First-principles data

| formula | symmetry | theory | maximum local spin moment [Bohr magnetons] |
|---|---|---|---|
| monoclinic CN15Si12 | No. 6 | PBE+D3 | 0.840 |